First-principles data

PBEsol predicts that the symmetrical tilt grain boundary (303̄1)[12̄10] in hcp titanium (remark: the same calculation in r2SCAN missed its lab check; may depend on the cell's size) has a grain boundary energy of 0.586 J/m².